DFT results

## TiN(001)/a-HfO2/TiN(001) stack with 5.2 extra O atoms per nm², Hf atom (bonded to 8 O at 2.07 to 2.42 Å; 3.3 Å into the amorphous HfO2 from the electrode's outer plane) in a stack
PBEsol ΔSCF on r2SCAN geometries results
remark: atoms' shifts narrowly missed their lab check; one small model of the interface; the stack has a lower, rebuilt form; the shift's zero is unsure by a few tenths of an eV; the frozen core made Hf's shifts 21% too large in test molecules
Hf 4f XPS chemical shift referenced to the average binding energy of amorphous HfO2 sites 3 to 5.5 Å from the metal: 0.57 eV
initial-state contribution to the Hf 4f core-level shift relative to the mean line in the amorphous HfO2 at 3 to 5.5 Å from the metal: 0.76 eV
final-state part of the Hf 4f CLS (vs. a-HfO2 mean, 3–5.5 Å from the metal): -0.19 eV

## baddeleyite-type hafnium oxide, native Hf interstitial, charge +2, atom: Hf with 7 O at 2.05 to 2.26 Å, 4.2 Å from the defect
HSE06 ΔSCF on r2SCAN geometries results
remark: such values missed their lab check, which had only other elements; the frozen core may make Hf's shifts 10 to 20% too large
Hf 4f XPS chemical shift relative to the defect-free host: 0.40 eV

## hafnon (hafnium silicate), defect pair of N replacing O and an O-site vacancy, charge -1, atom: Hf with 1 N at 2.11 Å and 6 O at 2.14 to 2.29 Å, 2.1 Å from the defect
r2SCAN ΔSCF results
remark: such values missed their lab check, which had only other elements; the frozen core may make Hf's shifts 10 to 20% too large
Hf 4f XPS chemical shift relative to the defect-free host: -0.98 eV
initial-state contribution to the Hf 4f core-level shift relative to the perfect crystal: -0.64 eV
final-state relaxation contribution to the Hf 4f BE shift from the perfect-lattice value: -0.34 eV